Computed values

At the DFT-HSE06 level, the yttrium–lanthanum complex (YZr–LaZr) in zircon (ZrSiO<sub>4</sub>) shows an E(0/-1) - E<sub>VBM</sub> of 0.46 eV, an E<sub>CBM</sub> - E(0/-1) of 5.99 eV, an E(-1/-2) - E<sub>VBM</sub> of 0.81 eV and an E<sub>CBM</sub> - E(-1/-2) of 5.65 eV. According to r²SCAN with HSE06 band edges, manganese on the magnesium site (MnMg) in Li<sub>2</sub>MgBr<sub>4</sub> (Cmmm, orthorhombic) (remark: Its formation energy is below zero at every Fermi level, so either the crystal takes up this defect in bulk, or a competing phase that would limit it isn't listed) has an E(+2/+1) - E<sub>VBM</sub> of 0.49 eV, an E<sub>CBM</sub> - E(+2/+1) of 5.31 eV, an E(+1/0) - E<sub>VBM</sub> of 1.12 eV, an E<sub>CBM</sub> - E(+1/0) of 4.69 eV, an E(0/-1) - E<sub>VBM</sub> of 5.77 eV and an E<sub>CBM</sub> - E(0/-1) of 0.04 eV. According to r²SCAN with HSE06 band edges, an oxygen-site vacancy (VO) in β-Sr<sub>2</sub>SiO<sub>4</sub> (Wyckoff position 4e at (0.15, 0.68, 0.64)) (remark: further charges may be stable) has an E(+2/0) - E<sub>VBM</sub> of 3.47 eV and an E<sub>CBM</sub> - E(+2/0) of 2.86 eV. According to DFT-r2SCAN, a (001)-oriented surface of LaIr<sub>2</sub>Ga<sub>2</sub> (I4/mmm, tetragonal) (La termination above Ga) has a work function φ of 2.12 eV.